Computed values

formula	symmetry	case	functional	remark	result
V_O in amorphous In-Ga-Zn-O (In:Ga:Zn = 1:4:1 at. ratio)	-	174-atom model no. 8, EF = E_CBM, chemical potential from ½O2	r²SCAN	a learned potential made the glass; not checked against measurements	lowest formation energy plus long-range migration barrier (charge +2) 3.90 eV
a-Si3N4 surface bearing 4.3 NH2 groups and 4.3 NH groups per nm²	-	WCl5 adsorbed on a full inhibitor layer of acetic acid (bound by AcOH + NH2* → C2H3O2* + NH3; 4.3 per nm²), less one molecule per cell,, 1.16 nm² periodic slab model	HSE06-D3(BJ)//r2SCAN+rVV10	not checked against measurements; one patch of a glass that a learned potential made; the slab has a lower form	molecular adsorption energy (negative if bound) -1.30 eV
monoclinic HfO2	P21/c	Hg on Hf's site, net spin 1 μB at charge -1 and 0 μB at charge -2	HSE06	-	transition level above valence band (-1/-2) 1.43 eV; transition level below conduction band (-1/-2) 4.29 eV
Ga-doped wurtzite Al0.83Sc0.17N with Ga on 8.33% of cation sites	-	fully relaxed, single Al36Sc8Ga4N48 SQS	r2SCAN+rVV10	-	longitudinal sound speed along c at open circuit 9.57 km/s
C54 TiSi2 (113) twin boundary with P substituting for Ti	-	1.4 nm⁻² solute, setting a < b < c	PBEsol + Landauer transport	the same calculation in r2SCAN missed its lab check on pure metals' clean boundaries; may not be converged	specific resistance added to the clean boundary's 0.52 fΩ m²; specific resistance 2.17 fΩ m²; mean electron reflection probability 56.6 %; Landauer conductance per area 0.2605 ×10¹⁵ S/m²
HfO2:Sc (Pca2₁, 6.25% cation-site substitution, 1.56% of O sites vacant for charge balance)	-	(111) thin film under +3% epitaxial strain, equal biaxial, one Hf30Sc2O63 SQS supercell, single-domain, Cartesian 1 along the longest lattice vector of the polar cell, 3 along +P with fluorite as the zero of polarization	r2SCAN+rVV10	not checked against measurements	elastic constant C44 76 GPa; elastic constant C55 37 GPa; elastic constant C66 90 GPa
breakdown of CCHCHCHC already adsorbed on rhodium (211) into CHCHC* and CHC*	-	-	rev-vdW-DF2	not checked against measurements	reaction energy (each species adsorbed separately) -0.08 eV
a-InZnO (In:Zn = 1:1)	-	Zn atom (bonded to 4 O; 3.50 Å from the defect) at an O vacancy (charge 0; the missing O was bonded to 4 In; nearest metals In at 1.9 Å, In at 2.1 Å, In at 2.2 Å, In at 2.4 Å and Zn at 3.5 Å)	r²SCAN	not checked against measurements; a learned potential made the glass; it may ionize in a larger cell; with the core hole its sign may differ	initial-state Zn 1s binding-energy shift (relative to its element's mean in the defect-free film) 0.19 eV; initial-state Zn 1s binding-energy shift (relative to the same atom without the defect) 0.13 eV
bare (111)-oriented aluminum surface	-	surface Al atom (bonded to 6 Al, and to 2 O of the adsorbate; 0.2 Å above the adsorbate-free surface's top heavy atom) beside reacted O3 (split into 3 × O (on Al)), at a coverage of 0.91/nm²	r2SCAN+rVV10	other products may be lower	shortest bond length Al-Al 2.75 Å; longest bond length Al-Al 2.91 Å; bond length Al-O (to the adsorbate) 1.82 Å
dissociation of adsorbed SiCl2CH3 into adsorbed SiClCH3 and Cl on Ni(111)	-	-	RPBE//rev-vdW-DF2	-	activation barrier from the adsorbed reactant 0.11 eV
Ca-substituted perovskite BaTiO3 (6 Ca on Ba sites per 8 formula units)	-	unstressed P42mc structure, one quasi-random configuration, a ≤ b ≤ c in pseudocubic notation	PBEsol	not checked against measurements; the perovskite cell's tilts and polarity may come from its cation order; the cell is polar, so this may be a frozen ferroelectric's response; includes local shifts around the defects	ionic polarization from formal charges 31.5 μC/cm²
amorphous Al2O3 with 7.2 OH per nm²	-	reaction [C2H5O]* + Hf(NMe2)4 → NMe2* + [C2H5O]Hf(NMe2)3 (Hf(NMe2)4 = tetrakis(dimethylamido)hafnium) at a full inhibitor layer of ethanol (bound by EtOH + OH* → C2H5O* + H2O; 5.4 per nm²), less one molecule per cell,, 1.11 nm² cell, gas at 10 Pa	transition-state theory on rev-vdW-DF2//r2SCAN+rVV10	not checked against measurements; from a constrained structure, not a true saddle; one patch of a glass that a learned potential made; the slab has a lower form; with estimated vibrations	Arrhenius activation energy of the reaction from the adsorbed state (250 °C) 1.28 eV; log10 of the rate constant of the reaction from the adsorbed state in s⁻¹ (250 °C) -2.4; log10 of the reverse rate constant in s⁻¹ (250 °C) 2.3; log10 of the reaction probability per collision (250 °C) -15.2